Computed values

formula, symmetry, case, functional, remark, result
trigonal CoNi2Cu2, P-3m1, "Mn-on-Co substitution (Mn_Co), 1/7 substitution", HSE06, "doubtful: the cells may be in different spin or electronic states, so their differences needn't come from the stated change", N(E) within ~0.4 eV of EF 0.288 states/eV per atom; spin polarisation of the electronic states near the Fermi level -17.59 %; total magnetization of the cell 29.02 Bohr magnetons; maximum site-projected spin moment 4.026 Bohr magnetons
rhombohedral SrBi2HfO6, R3, -, RS-DDH, -, calculated widest band gap in the vicinity of the Fermi level 4.609 eV; calculated highest occupied to lowest unoccupied eigenvalue gap 4.609 eV
tetragonal Mn2FeRuNi2Ga2, P-4m2, -, HSE06, -, N(E) within ~0.4 eV of EF 0.198 states/eV per atom; spin polarisation of the electronic states near the Fermi level 49.68 %; maximum site-projected spin moment 4.065 Bohr magnetons
trigonal Au4In3Sn3, P3m1, -, r2SCAN, -, unit cell dimension a 4.536 Å; unit-cell parameter c 13.28 Å
hexagonal HCoOCl, P6_3mc, "(11-20)-oriented surface, 8.2-Å-thick slab", PBEsol, -, magnetic moment per atom 0.75 μB per atom
tetragonal Nb5WMo4, P4/mmm, -, PET-OMAD-S (machine-learned potential), -, lowest optical phonon frequency at Γ (imaginary shown as negative) 43.34 cm^-1
tetragonal Ti3Rh2Pd, P4/mmm, "(110)-oriented surface, 4.1-Å-thick slab", MACE-MPA-0 (machine-learned potential), -, surface energy σ 1.81 J/m^2
tetragonal Sr2Rh3AgSb4, P-4m2, "Ru-on-Rh substitution (Ru_Rh) (4-fold site), Ru doping level: 16.7%", HSE06, -, N(E) within ~0.4 eV of EF 0.396 states/eV per atom; spin polarisation of the electronic states near the Fermi level -1.39 %; maximum site-projected spin moment 1.321 Bohr magnetons